Q: What does r²SCAN+rVV10 give for amorphous Ga₀.₀₆Ge₀.₃₇Te₀.₅₇ (remark: a learned potential made the glass; this method failed its lab check; its conductivities tend to be low)?
A: The Allen-Feldman thermal conductivity at 300 K is 0.160 W/(m K) and the thermal diffusivity at 300 K is 0.125 mm²/s.

Q: What does r2SCAN meta-GGA give for amorphous Al76Si24 oxynitride with 20% N (remark: a learned potential made the glass)?
A: The static dielectric constant is 8.297.

Q: What does r2SCAN meta-GGA give for amorphous Y52Hf48 oxide (remark: a learned potential made the glass)?
A: The static dielectric constant is 19.128.

Q: What does r²SCAN with HSE06's shift give for amorphous Hf₀.₈₂La₀.₁₂Y₀.₀₆O₁.₉₁ (remark: a learned potential made the glass)?
A: The calculated Tauc gap is 5.460 eV and the refractive index at 633 nm is 2.080.